Computed values

polar orthorhombic (Pca21) Hf0.5Zr0.5O2 with Gd on 6.25% of the cation sites, Ti on 3.12% of the cation sites and compensating vacancies on 1.56% of the O sites (stress-free, one quasi-random Zr15Hf14Gd2TiO63 cell, single domain, axis 1 the long one and 3 along the polarization as counted from fluorite) was studied in r²SCAN+rVV10, where its clamped-ion elastic modulus C33 equals 432 GPa.
Within r²SCAN+rVV10, w-Zn0.67Mg0.33O with 8.33% Sc and 4.17% compensating vacancies on the cation sublattice (zero external stress, random alloy modelled by one Zn26Mg16Sc4O48 SQS, no domain walls) is found to have a clamped-ion elastic modulus C33 of 264 GPa.